We ran DFT-PBEsol on interstitial O in a stack of amorphous HfO2 between TiN(111) electrodes with 5.2 more O per nm² (1.3 Å from the electrode's outer plane at interface 2, 8.6×10¹³ per cm²) (remark: one site in one model; the defect moves or rebonds away from this site; includes a wider rearrangement of the stack; the oxide holds a little charge at the Fermi level; only its sign was checked against measurements) and found that its shift of the electron barrier (positive if the effective work function rises) is 0.34 eV. We ran LAK on Al on N's site in a stack of monoclinic ZrO2(010) between TiN(001) electrodes with 5.5 more O per nm² (interface 1, 2.0 Å from the electrode's outer plane, site bound to 5 Ti, 9.2×10¹³ /cm²) (remark: one site in one model; the defect moves or rebonds away from this site; includes another atom's leaving its site; only its sign was checked against measurements) and found that its shift of the electron barrier (positive if the effective work function rises) is -0.38 eV. We ran DFT-r2SCAN on interstitial H in a stack of orthorhombic Hf0.5Zr0.5O2 between TiN(111) electrodes with 5.6 more O per nm² (2.5 Å from the terminating plane of the electrode at interface 1, density per area 6.3×10¹³ cm⁻²) (remark: one site in one model; the oxide holds a little charge at the Fermi level; only its sign was checked against measurements) and found that its shift of the electron barrier (positive if the effective work function rises) is 0.14 eV. When Al_Hf in the TaN(001)/m-HfO2(001)/TaN(001) stack (3.2 Å from the electrode's outer plane at interface 1, in the monoclinic HfO2, at a site bonded to 1 N + 6 O, 7.5×10¹³ per cm²) is calculated with DFT-HSE06 (remark: one site in one model; the defect moves or rebonds away from this site; includes another atom's leaving its site; includes a wider rearrangement of the stack; only its sign was checked against measurements), the shift of the electron barrier (positive if the effective work function rises) is 0.10 eV. When Al on Hf's site in a stack of monoclinic HfO2(010) between W(110) electrodes with 5.6 more O per nm² (3.0 Å from the electrode's outer plane at interface 1, in the monoclinic HfO2, at a site bonded to 6 O, 9.4×10¹³ per cm²) is calculated with DFT-HSE06 (remark: one site in one model; another form of the defect shifts it differently; only its sign was checked against measurements), the shift of the electron barrier (positive if the effective work function rises) is 0.12 eV. When the O vacancy in Ti3AlC(001)/a-HfO2/Ti3AlC(001) (site in the amorphous HfO2 film with 3 Hf bonds, 3.6 Å from the electrode's outermost plane at interface 2, 7.2×10¹³ cm⁻²) is calculated with DFT-r2SCAN (remark: one site in one model; the oxide holds a little charge at the Fermi level; only its sign was checked against measurements), the shift of the electron barrier (positive if the effective work function rises) is -0.05 eV.